Computed values

LAK on r2SCAN+rVV10 geometries gives 2H-WSe2 (P63/mmc) with V on 4.17% of the W sites (6.7×10²⁰ cm⁻³) (bulk layered crystal, periodic array of neutral dopants, at the undoped r2SCAN+rVV10 lattice, no spin-orbit coupling) (remark: not checked against measurements) a mean energy of the V d level in the conduction band relative to the VBM of 1.84 eV, a bottom of the V d level in the conduction band, measured from the valence band maximum of 1.36 eV, an energy above the valence band edge of the top of the V d level in the conduction band of 2.30 eV, an occupancy of the V d level in the conduction band of 0.0 % and a V contribution to the V d-derived level in the conduction band of 34 %.